Compound & Space group & System & Theory & Remark & Result \\
\hline
1T-titanium(IV) sulfide & No. 164 & substitutional iron impurity at the titanium site, 25% Fe-doped & HLE17 & - & net spin moment of the cell 2.086 μB; largest spin moment on one atom 2.631 μB \\
monoclinic gallium sesquisulfide & - & substitutional selenium impurity at the gallium site (site 2 of 2), 8.33% Se-doped & vdW-DF2 & - & net spin moment of the cell 1 μB; largest spin moment on one atom 0.349 μB \\
ferrous pseudobrookite (iron dititanate) & - & substitutional phosphorus impurity at the oxygen site (next to 1 Fe and 3 Ti), 1 out of 30 & r2SCAN+rVV10 & - & net spin moment of the cell 25 μB; largest spin moment on one atom 3.710 μB \\
K6MnTe4 & P63mc & Fe substituting for Mn, 1 in 4 & PBEsol & - & net spin moment of the cell 19 μB; largest spin moment on one atom 4.271 μB \\
tetragonal CsNiC2N2Cl & No. 139 & substitutional copper impurity at the nickel site (next to 4 C), 1 out of 4 & PBEsol+SOC & doubtful: the run may have ended in a false, metastable or unconverged electronic or spin state & net spin moment of the cell 2.997 μB; largest spin moment on one atom 1.408 μB; largest orbital moment on one atom, in size 0.117 μB \\
orthorhombic Ag2SnSe3 & No. 43 & substitutional manganese impurity at the silver site (site 1 of 3), 1 out of 8 & PBEsol & doubtful: the moment doesn't fit the electron count, so bands are partly filled on this k-mesh & net spin moment of the cell 4.304 μB; largest spin moment on one atom 3.948 μB \\
monoclinic BeZnI4 & No. 5 & substitutional sulfur impurity at the iodine site, 1 out of 24 & r2SCAN+D3(BJ) & - & net spin moment of the cell 1 μB; largest spin moment on one atom 0.429 μB \\
monoclinic Ga2Ti2O7 & No. 14 & neutral titanium vacancy, calculated in a cell of 44 atoms & PBEsol & - & net spin moment of the cell 2 μB; largest spin moment on one atom 0.514 μB \\
rhombohedral IGZO & No. 160 & substitutional beryllium impurity at the indium site, 1 out of 4 & PBEsol & doubtful & net spin moment of the cell 0.756 μB; largest spin moment on one atom 0.119 μB \\
tetragonal MgBeZn2O4 & No. 121 & neutral zinc vacancy, calculated in a cell of 40 atoms & PBEsol & - & net spin moment of the cell 2 μB; largest spin moment on one atom 0.262 μB \\
chalcopyrite silver thiogallate & No. 122 & substitutional zirconium impurity at the gallium site, 25% Zr-doped & r²SCAN & - & net spin moment of the cell 0.969 μB; largest spin moment on one atom 0.462 μB \\
tetragonal Sr2ScO3Cl & No. 129 & neutral copper interstitial, calculated in a cell of 28 atoms & TASK & - & net spin moment of the cell 0.986 μB; largest spin moment on one atom 0.269 μB \\
monoclinic Rb3KCu2P2 & No. 6 & neutral phosphorus vacancy (8-fold site), calculated in a cell of 32 atoms & PBEsol0 & - & net spin moment of the cell 1 μB; largest spin moment on one atom 0.035 μB \\
SrCaSi & F-43m & neutral Sr vacancy, 24-atom cell & LDA & doubtful: the moment doesn't fit the electron count, so bands are partly filled on this k-mesh & net spin moment of the cell 1.843 μB; largest spin moment on one atom 0.085 μB \\
orthorhombic aluminum tetraoxycarbide & No. 36 & substitutional molybdenum impurity at the aluminum site (site 1 of 3), 1 out of 24 & SCAN+rVV10 & - & net spin moment of the cell 0.999 μB; largest spin moment on one atom 0.711 μB \\
cubic silver tetracyanoborate & No. 215 & substitutional tellurium impurity at the boron site, 1 out of 4 & r2SCAN+D3(BJ)-ATM & - & net spin moment of the cell 1 μB; largest spin moment on one atom 0.206 μB \\